DFT results

Crystal  Space group  Method  Remark  Energy of formation [eV/atom]
Cu4Rh2NiAl7  C2/m  r2SCAN+rVV10  doubtful: it includes the strain energy of another functional's geometry  -0.6
intermetallic MnPt3Co2  Pmm2, No. 25  DFT (PBEsol)  -  0.0
titanium palladium telluride (TiPdTe4)  Cm, No. 8  HSE06 hybrid DFT  doubtful: it includes the strain energy of another functional's geometry  -0.6
indium scandium zinc oxide (InScZnO4)  R3m, No. 160  DFT-LDA  -  -2.5